1. methylated a-SiO₂ (SiOCH model) with 2.8 Si-CH₃ and 1.4 OH per nm², reaction OH* + PhSH → SPh* + H2O (PhSH = benzenethiol), 1.45 nm² periodic slab model: r2SCAN+rVV10 (remark: one patch of a glass that a learned potential made; the slab may have a lower form) length of the Si-S bond created by the reaction, measured in the product 2.12 Å
2. (OH + H)/Si(100)-(2×1) (1 OH and 1 H per dimer, all OH on the same side of the row), reaction OH* + BuSH → SBu* + H2O (BuSH = butanethiol), 1.18 nm² periodic slab model: r2SCAN+rVV10 length of the Si-S bond created by the reaction, measured in the product 2.17 Å